{"formula": "MoNiB2", "case": "slab cut parallel to the (001) plane, about 13 Å thick (on the ordered crystal's own axes), with Ir for the outermost Ni", "xc": "HSE06", "density of states within about 0.2 eV of the Fermi energy [states/eV per atom]": 0.272}